Q: What does rVV10 give for C5H4O3 [P2_1/c] (P = 8 GPa)?
A: The directionally averaged hole effective mass (harmonic mean) is 3.008 mₑ.

Task: estimate the DFT (PBEsol) result for Pb5ZnSe6 [C2/m] (+1% uniaxial strain along [001]) (remark: doubtful).
Answer: directionally averaged hole effective mass (harmonic mean) 0.233 mₑ

Q: What does mBJ give for Ba2MgSO6 [Fm-3m] (remark: doubtful)?
A: The directionally averaged hole effective mass (harmonic mean) is 1.998 mₑ.

Q: What does TASK give for Li2AgF3 [P-3m1] (remark: doubtful)?
A: The directionally averaged hole effective mass (harmonic mean) is 3.951 mₑ.

Q: What does r2SCAN+D3(BJ) give for CSe2 [P4_2/mnm] (P = 2 GPa) (remark: doubtful)?
A: The directionally averaged hole effective mass (harmonic mean) is 0.603 mₑ.

Task: estimate the r2SCAN+D3(BJ) result for NdOI [P4/nmm].
Answer: directionally averaged hole effective mass (harmonic mean) 0.867 mₑ and maximum local spin moment 2.679 μB

Task: estimate the DFT (PBEsol) result for AlSn2NbO6 [Amm2].
Answer: directionally averaged hole effective mass (harmonic mean) 0.478 mₑ

Task: estimate the r2SCAN+D3(BJ) result for CuAlS2 [P4_2/m].
Answer: directionally averaged hole effective mass (harmonic mean) 1.040 mₑ
Measurements on CuAlS2 (I-42d) find a hole mass of 1.1 m_e (single crystal, heavy holes, topmost valence band V1, from exciton translation mass 1.0-1.3, exciton reflectivity analysis).

Task: estimate the DFT (PBEsol) result for SnO2 [Fd-3m] (+1.5% shear strain between [110] and [001]) (remark: doubtful).
Answer: directionally averaged hole effective mass (harmonic mean) 3.407 mₑ

Q: What does r2SCAN+D3(BJ) give for InGaTe2 [P3m1]?
A: The directionally averaged hole effective mass (harmonic mean) is 0.186 mₑ, the G_VRH is 14.08 GPa, the modulus of elasticity (Hill average) is 35.49 GPa, the single-crystal elastic constant C11 is 68.27 GPa and the single-crystal elastic constant C12 is 21.73 GPa.

Task: estimate the HLE17 result for CsNa2TaTeSe3 [Cm].
Answer: directionally averaged hole effective mass (harmonic mean) 1.380 mₑ

Q: What does DFT (PBEsol) give for ordered In0.25Al0.75As0.75Sb0.25 [Amm2]?
A: The directionally averaged hole effective mass (harmonic mean) is 0.158 mₑ.

Task: estimate the DFT (r2SCAN) result for Na3Nb2S11 [C2/c].
Answer: directionally averaged hole effective mass (harmonic mean) 1.971 mₑ

Q: What does rev-vdW-DF2 give for CdPbF6 [R-3] (remark: doubtful)?
A: The directionally averaged hole effective mass (harmonic mean) is 7.508 mₑ.

Q: What does DFT (r2SCAN) give for ScIn3S6 [R-3] (+0.5% biaxial strain in the (10-10) plane) (remark: doubtful)?
A: The directionally averaged hole effective mass (harmonic mean) is 0.931 mₑ.

Task: estimate the DFT (r2SCAN) result for Be3Zn3Se4Te2 [P3m1].
Answer: directionally averaged hole effective mass (harmonic mean) 0.354 mₑ

Q: What does DFT (r2SCAN) give for monoclinic HfO2 [P2_1/c] ([010]–[001] shear strain: +1.5%) (remark: doubtful)?
A: The directionally averaged hole effective mass (harmonic mean) is 2.543 mₑ.

Q: What does rev-vdW-DF2 give for GaBr2I [C2/m] (remark: doubtful)?
A: The directionally averaged hole effective mass (harmonic mean) is 0.869 mₑ.

Task: estimate the hybrid DFT (HSE06) result for monoclinic AlNbO4 [C2/m] (+1.5% uniaxial strain along [010]) (remark: doubtful).
Answer: directionally averaged hole effective mass (harmonic mean) 2.935 mₑ

Task: estimate the HSE06+D3 result for C10H22Cl4Se2Sn [C2/c] (remark: doubtful).
Answer: directionally averaged hole effective mass (harmonic mean) 8.158 mₑ

Task: estimate the DFT (r2SCAN) result for Cu5InF8 [C2/m] (remark: doubtful: it relaxed to a cell whose proportions differ from the given one's by over 8%).
Answer: directionally averaged hole effective mass (harmonic mean) 5.564 mₑ

Task: estimate the DFT (r2SCAN) result for Ag2AlTlS4 [I-4] (remark: doubtful).
Answer: directionally averaged hole effective mass (harmonic mean) 0.693 mₑ

Q: What does optB88-vdW give for ordered MoTe1.25S0.75 [Cm]?
A: The directionally averaged hole effective mass (harmonic mean) is 2.059 mₑ.

Q: What does DFT (PBEsol) give for KYCl2Br2 [R3m]?
A: The directionally averaged hole effective mass (harmonic mean) is 1.054 mₑ.